Computed values

Formula  Space group  Case  Functional  Remark  Result  expt.
Sr$_5$CaSn$_2$O$_2$  I4/mmm  -  DFT (PBEsol)  -  shear modulus (Hill average) 40.46 GPa; Young's modulus (Hill average) 95.76 GPa; highest zone-centre vibration of the computed cell 337.5 cm⁻¹; energy of mixing from Ca3SnO and Sr3SnO in the Pm-3m structure 10.36 meV/atom; Poisson's ratio (Hill average) 0.183; longitudinal speed of sound in a polycrystal 4.651 km/s  -
Mo8NbW  P-1  -  DFT (r2SCAN)  without LO-TO splitting  highest zone-center phonon frequency 273 cm-1  -
HgZn$_3$S$_3$Te  R3m  [1-100] axis strained uniaxially by -0.8%  PET-MAD-S 1.6+D3(BJ) (machine-learned potential)  -  energy relative to the unstrained cell 0.322 meV/atom; uniaxial stress, positive in tension -0.520 GPa  -
Mn$_3$PtN antiperovskite  -  lattice parameters set to Mn$_3$CuN values  BEEF-vdW  -  density of states within about 0.2 eV of the Fermi level 0.750 states/eV per atom; spin polarisation near the Fermi level 40.16 %; largest spin moment on one atom 3.104 μB  -
SnPAsO6  P312  -  hybrid DFT (HSE06)  without LO-TO splitting  highest zone-center phonon frequency 815 cm-1  -
cubic diamond (carbon)  -  under biaxial strain of +3% in the (110) plane, other dimensions fixed  DFT-LDA  -  energy relative to the unstrained cell 37.96 meV/atom; mean in-plane stress, positive in tension 34.49 GPa  -
Cd$_3$HgS$_2$Se$_2$  R3m  biaxial ε$_∥$ = +1%, (10-10) plane  Stillinger-Weber (force field)  -  energy relative to the unstrained cell 1.850 meV/atom; mean in-plane stress, positive in tension 1.112 GPa  -
Au$_3$NbSe$_3$Te  R3m  -  DFT (r2SCAN)  -  static dielectric constant 8.9  -
sodium hydride  P6$_3$/mmc  -  DFT (r2SCAN)  -  density 1.427 g/cm³; mean distance to the nearest neighbour 2.411 Å; lattice constant a 3.318 Å; lattice constant c 5.856 Å; mean distance from the Na site to its 6 nearest neighbours 2.411 Å  NaH (rock-salt, Fm-3m): density = 1.396 g/cm³
GdLaN$_2$  R-3m  -  DFT (r2SCAN)  -  highest zone-centre vibration of the computed cell 510.7 cm⁻¹; largest spin moment on one atom 6.984 μB  -
LaPd$_4$Zn  Cmmm  biaxial ε$_∥$ = -1.5%, (100) plane  PET-OMat-S (machine-learned potential)  -  energy relative to the unstrained cell 5.178 meV/atom; mean in-plane stress, positive in tension -3.036 GPa  -
dinickel germanide  P6$_3$/mmc  biaxial ε$_∥$ = -2%, (0001) plane  DFT-LDA  without LO-TO splitting  highest zone-center phonon frequency 341 cm-1  -
Pb$_2$Ge$_2$STe$_3$  R3m  -  PET-OMat-S (machine-learned potential)  -  lowest optical phonon at the zone centre (negative if imaginary) 28.89 cm⁻¹  -
platinum monosilicide  P4/nmm  -  AM05  -  density of states within about 0.2 eV of the Fermi level 0.128 states/eV per atom  -
Zn4S3Te  R3m  -  Stillinger-Weber (force field)  without LO-TO splitting  highest zone-center phonon frequency 449 cm-1  -
Ti$_2$CoS$_3$  P6$_3$22  -  DFT (r2SCAN)  not the ground state  formation energy -1.25 eV/atom  -
Rb$_2$Li$_2$SrP$_2$  R-3m  -  DFT (PBEsol)  without LO-TO splitting  highest zone-center phonon frequency 357 cm-1  -
YCoNiB$_2$  I-4m2  -  hybrid DFT (HSE06)  -  calculated band gap 0.00 eV  -
Rh3Al  I4/mmm  -  PET-OMAD-S (machine-learned potential)  -  volume 13.4 Å³/atom  -
AlGaSb$_2$O$_8$  P2  biaxial ε$_∥$ = +0.5%, (001) plane  DFT (PBEsol)  -  static dielectric constant 12.8  -
TiNiSi$_4$  C2/m  -  hybrid DFT (HSE06)  -  density of states within about 0.4 eV of the Fermi level 0.269 states/eV per atom  -
Na$_2$LiInBr$_2$Cl$_4$  P1  -  DFT (PBEsol)  -  volume 26.4 Å³/atom  -
Al$_4$AsSbBi$_2$  P2/m  -  DFT (PBEsol)  -  lattice constant a 6.808 Å; lattice constant b 3.895 Å; lattice constant c 7.283 Å; density 6.522 g/cm³; mean distance to the nearest neighbour 2.756 Å; β of the conventional cell 107.7 °  -
Sc3As2S  Immm  -  HISS  -  calculated band gap 0.00 eV  -
AgAu$_2$In  P4/mmm  -  RPA@r2SCAN  doubtful: the cell and its end members may not have kept one structure  energy of mixing from Ag3In and Au3In in the Pm-3m structure -44.36 meV/atom  -
SrAg2Se2  P-3m1  -  optB88-vdW  -  elastic constant C13 38.02 GPa; elastic constant C33 75.91 GPa; elastic constant C44 14.72 GPa; Poisson's ratio (Hill average) 0.351; longitudinal speed of sound in a polycrystal 3.532 km/s; transverse speed of sound in a polycrystal 1.692 km/s  -
ordered GaTe$_{0.5}$S$_{0.5}$  P6$_3$mc  biaxial ε$_∥$ = +1.6%, (0001) plane  HSE06+D3  without LO-TO splitting  highest zone-center phonon frequency 306 cm-1  -
WTiS$_2$Se$_2$  P3m1  -  rVV10  -  volume 20.5 Å³/atom  -
AgAl$_3$As$_2$Te$_2$  P-4m2  biaxial ε$_∥$ = -1.6%, (100) plane  DFT (r2SCAN)  doubtful  static dielectric constant 9.8  -
SnV$_2$O$_6$  C2/c  -  DFT (r2SCAN)  -  volume 11.4 Å³/atom  -
SrSnF$_6$  Fm-3m  -  DFT (PBEsol)  -  volume 20.9 Å³/atom  -
Zn2HgTe3  I212121  -  r2SCAN+SOC  doubtful: the gap is so narrow that the bands may be crossed or inverted  calculated band gap 0.02 eV  -